DFT results

CrV15Si8O56 (#1) by DFT (r2SCAN) => V/N 13.5 Å³/atom
ZrSn2O6 (#136) by DFT (r2SCAN) => V/N 12.4 Å³/atom
Ca3CdSe4 (#215) by r²SCAN+rVV10 => V/N 33.2 Å³/atom
Ag2CuPO4 (#1) by PBE0 => V/N 13.4 Å³/atom